Calculated properties

Compound & Space group & Method & Result \\
\hline
Cs2Ac2PaS6 & C2/m & HSE06 & theoretical least direct gap 2.17 eV \\
TiBaN2 & P4/nmm, no. 129 & r2SCAN shifted to the HSE06 gap & refractive index at 589 nm (across c) 3.05; refractive index at 589 nm (along c) 2.91 \\